## Ag3SbO4 (space group P-43n, No. 218)
DFT-PBE results
remark: doubtful
density of states within about 0.4 eV of the Fermi level: 0.169 states/eV per atom

## LaYGa2O6 (space group P4/mmm)
DFT-PBE results
mean electron effective mass: 0.54 electron masses